In$_{3}$Se$_{4}$Tl [I422] by r²SCAN → shear modulus of elasticity 14 GPa, Young's modulus 36 GPa
NbMo2 [Fmmm] by r²SCAN → shear modulus of elasticity 100 GPa, Young's modulus 262 GPa
Ge3Si [P-4m2] by r2SCAN+rVV10 → shear modulus of elasticity 60 GPa, Young's modulus 143 GPa
Cl$_{8}$HgK$_{6}$ [Fm$\bar{3}$m] by r2SCAN+rVV10 → shear modulus of elasticity 9 GPa, Young's modulus 24 GPa
samarium disilicate [P2$_{1}$/c] by r²SCAN → shear modulus of elasticity 55 GPa, Young's modulus 142 GPa
INa$_{3}$S [Pnma] by r2SCAN+rVV10 → shear modulus of elasticity 11 GPa, Young's modulus 28 GPa
Cd$_{2}$CuGaSe$_{4}$ [I$\bar{4}$2m] by r2SCAN+rVV10 → shear modulus of elasticity 20 GPa, Young's modulus 55 GPa
Cs4Ga2Se5 [P-1] by r2SCAN+rVV10 → shear modulus of elasticity 7 GPa, Young's modulus 18 GPa